First-principles data

At the r2SCAN with spin–orbit coupling level, NiAs-type barium monoxide (P6$_3$/mmc, hexagonal) shows a spin splitting of the valence band of 0.00 meV, a spin-splitting parameter α of the valence band of 0.00 eV Å, a spin splitting of the conduction band of 0.00 meV and a conduction-band spin-splitting constant α of 0.00 eV Å.

According to r2SCAN with spin–orbit coupling, Cs$_4$P$_2$Se$_9$ (C2/c, monoclinic) has a spin splitting of the valence band of 0.00 meV, a spin-splitting parameter α of the valence band of 0.00 eV Å, a spin splitting of the conduction band of 0.00 meV and a conduction-band spin-splitting constant α of 0.00 eV Å.

According to r2SCAN with spin–orbit coupling, NaGaH$_4$ (sodium tetrahydrogallate) (Cmcm, orthorhombic) has a spin splitting of the valence band of 0.00 meV, a spin-splitting parameter α of the valence band of 0.00 eV Å, a spin splitting of the conduction band of 0.00 meV and a conduction-band spin-splitting constant α of 0.00 eV Å.

According to r2SCAN with spin–orbit coupling, K4IBr3 (Pm-3m) has a spin splitting of the valence band of 0.00 meV, a spin-splitting parameter α of the valence band of 0.00 eV Å, a spin splitting of the conduction band of 0.00 meV and a conduction-band spin-splitting constant α of 0.00 eV Å.

According to r2SCAN with spin–orbit coupling, ZnTl$_2$CsF$_5$ (I4/mcm, tetragonal) has a spin splitting of the valence band of 0.00 meV, a spin-splitting parameter α of the valence band of 0.00 eV Å, a spin splitting of the conduction band of 0.00 meV and a conduction-band spin-splitting constant α of 0.00 eV Å.

At the r2SCAN with spin–orbit coupling level, GaCs$_2$H$_3$P$_4$O$_{14}$ (P2$_1$/c, monoclinic) shows a spin splitting of the valence band of 0.00 meV, a spin-splitting parameter α of the valence band of 0.00 eV Å, a spin splitting of the conduction band of 0.00 meV and a conduction-band spin-splitting constant α of 0.00 eV Å.

According to r2SCAN with spin–orbit coupling, K$_4$CsI$_5$ (Immm, orthorhombic) has a spin splitting of the valence band of 0.00 meV, a spin-splitting parameter α of the valence band of 0.00 eV Å, a spin splitting of the conduction band of 0.00 meV and a conduction-band spin-splitting constant α of 0.00 eV Å.

At the r2SCAN with spin–orbit coupling level, Hg5At2 (C2/m) shows a spin splitting of the valence band of 0.00 meV, a spin-splitting parameter α of the valence band of 0.00 eV Å, a spin splitting of the conduction band of 0.00 meV and a conduction-band spin-splitting constant α of 0.00 eV Å.

At the r2SCAN with spin–orbit coupling level, C$_6$H$_{10}$Cl$_2$N$_2$ (P$\bar{1}$, triclinic) shows a spin splitting of the valence band of 0.00 meV, a spin-splitting parameter α of the valence band of 0.00 eV Å, a spin splitting of the conduction band of 0.00 meV and a conduction-band spin-splitting constant α of 0.00 eV Å.

At the r2SCAN with spin–orbit coupling level, Na$_3$Fe(NH$_3$)(CN)$_5$·7H$_2$O (P$\bar{1}$, triclinic) shows a spin splitting of the valence band of 0.00 meV, a spin-splitting parameter α of the valence band of 0.00 eV Å, a spin splitting of the conduction band of 0.00 meV and a conduction-band spin-splitting constant α of 0.00 eV Å.

According to r2SCAN with spin–orbit coupling, C10H16N2O7 (P1) has a spin splitting of the valence band of 0.00 meV and a spin splitting of the conduction band of 0.00 meV.

According to r2SCAN with spin–orbit coupling, C8H6CdCl2N4 (Cmcm) has a spin splitting of the valence band of 0.00 meV, a spin-splitting parameter α of the valence band of 0.00 eV Å, a spin splitting of the conduction band of 0.00 meV and a conduction-band spin-splitting constant α of 0.00 eV Å.

According to r2SCAN with spin–orbit coupling, C7H7IN2O3 (P-1) has a spin splitting of the valence band of 0.00 meV, a spin-splitting parameter α of the valence band of 0.00 eV Å, a spin splitting of the conduction band of 0.00 meV and a conduction-band spin-splitting constant α of 0.00 eV Å.

According to r2SCAN with spin–orbit coupling, C6H17AsN2O5 (P-1) has a spin splitting of the valence band of 0.00 meV, a spin-splitting parameter α of the valence band of 0.00 eV Å, a spin splitting of the conduction band of 0.00 meV and a conduction-band spin-splitting constant α of 0.00 eV Å.

According to r2SCAN with spin–orbit coupling, Zr$_2$ON$_2$ (P1, triclinic) has a spin splitting of the valence band of 0.00 meV, a spin-splitting parameter α of the valence band of 0.06 eV Å and a spin splitting of the conduction band of 0.00 meV.

At the r2SCAN with spin–orbit coupling level, YTlI$_4$ (C2/m, monoclinic) shows a spin splitting of the valence band of 0.00 meV, a spin-splitting parameter α of the valence band of 0.00 eV Å, a spin splitting of the conduction band of 0.00 meV and a conduction-band spin-splitting constant α of 0.00 eV Å.

According to r2SCAN with spin–orbit coupling, LiPN2 (I-42d) has a spin splitting of the valence band of 0.00 meV and a spin splitting of the conduction band of 0.00 meV.

According to r2SCAN with spin–orbit coupling, PSI (P2$_1$2$_1$2$_1$, orthorhombic) has a spin splitting of the valence band of 0.00 meV, a spin-splitting parameter α of the valence band of 0.10 eV Å, a spin splitting of the conduction band of 67 meV and a conduction-band spin-splitting constant α of 0.55 eV Å.

According to r2SCAN with spin–orbit coupling, Th(C2O4)2·4H2O (C2/c) has a spin splitting of the valence band of 0.00 meV, a spin-splitting parameter α of the valence band of 0.00 eV Å, a spin splitting of the conduction band of 0.00 meV and a conduction-band spin-splitting constant α of 0.00 eV Å.

According to r2SCAN with spin–orbit coupling, Re$_2$MgBa$_2$N$_6$ (R$\bar{3}$m, rhombohedral) has a spin splitting of the valence band of 0.00 meV, a spin-splitting parameter α of the valence band of 0.00 eV Å, a spin splitting of the conduction band of 0.00 meV and a conduction-band spin-splitting constant α of 0.00 eV Å.

According to r2SCAN with spin–orbit coupling, NaHgBrF2 (P21/m) has a spin splitting of the valence band of 0.00 meV, a spin-splitting parameter α of the valence band of 0.00 eV Å, a spin splitting of the conduction band of 0.00 meV and a conduction-band spin-splitting constant α of 0.00 eV Å.

According to r2SCAN with spin–orbit coupling, ZnV$_2$O$_6$ (zinc metavanadate) (P$\bar{3}$1m, trigonal) has a spin splitting of the valence band of 0.00 meV, a spin-splitting parameter α of the valence band of 0.00 eV Å, a spin splitting of the conduction band of 0.00 meV and a conduction-band spin-splitting constant α of 0.00 eV Å.

At the r2SCAN with spin–orbit coupling level, Ag$_2$BaTe$_2$ (I4/mmm, tetragonal) shows a spin splitting of the valence band of 0.00 meV, a spin-splitting parameter α of the valence band of 0.00 eV Å, a spin splitting of the conduction band of 0.00 meV and a conduction-band spin-splitting constant α of 0.00 eV Å.

At the r2SCAN with spin–orbit coupling level, C$_{10}$H$_{16}$O$_2$ (Cc, monoclinic) shows a spin splitting of the valence band of 2 meV and a spin splitting of the conduction band of 0.00 meV.

According to r2SCAN with spin–orbit coupling, NaIn3S5 (Pbam) has a spin splitting of the valence band of 0.00 meV, a spin-splitting parameter α of the valence band of 0.00 eV Å, a spin splitting of the conduction band of 0.00 meV and a conduction-band spin-splitting constant α of 0.00 eV Å.

At the r2SCAN with spin–orbit coupling level, NaMg2(SO3)2(OH)·H2O (P-1) shows a spin splitting of the valence band of 0.00 meV, a spin-splitting parameter α of the valence band of 0.00 eV Å, a spin splitting of the conduction band of 0.00 meV and a conduction-band spin-splitting constant α of 0.00 eV Å.

At the r2SCAN with spin–orbit coupling level, ZrS$_2$Cl$_2$ (C2/m, monoclinic) shows a spin splitting of the valence band of 0.00 meV, a spin-splitting parameter α of the valence band of 0.00 eV Å, a spin splitting of the conduction band of 0.00 meV and a conduction-band spin-splitting constant α of 0.00 eV Å.

At the r2SCAN with spin–orbit coupling level, K2MgPuO6 (Fm-3m) shows a spin splitting of the valence band of 0.00 meV, a spin-splitting parameter α of the valence band of 0.00 eV Å, a spin splitting of the conduction band of 0.00 meV and a conduction-band spin-splitting constant α of 0.00 eV Å.

At the r2SCAN with spin–orbit coupling level, gamma-sulphur (P2/c, monoclinic) shows a spin splitting of the valence band of 0.00 meV, a spin-splitting parameter α of the valence band of 0.00 eV Å, a spin splitting of the conduction band of 0.00 meV and a conduction-band spin-splitting constant α of 0.00 eV Å.

According to r2SCAN with spin–orbit coupling, ScAgSrTe$_2$Se (Cmcm, orthorhombic) has a spin splitting of the valence band of 0.00 meV, a spin-splitting parameter α of the valence band of 0.00 eV Å, a spin splitting of the conduction band of 0.00 meV and a conduction-band spin-splitting constant α of 0.00 eV Å.

According to r2SCAN with spin–orbit coupling, KInSi2O6 (C2/c) has a spin splitting of the valence band of 0.00 meV, a spin-splitting parameter α of the valence band of 0.00 eV Å, a spin splitting of the conduction band of 0.00 meV and a conduction-band spin-splitting constant α of 0.00 eV Å.

At the r2SCAN with spin–orbit coupling level, CuLaS$_2$ (P2$_1$/c, monoclinic) shows a spin splitting of the valence band of 0.00 meV, a spin-splitting parameter α of the valence band of 0.00 eV Å, a spin splitting of the conduction band of 0.00 meV and a conduction-band spin-splitting constant α of 0.00 eV Å.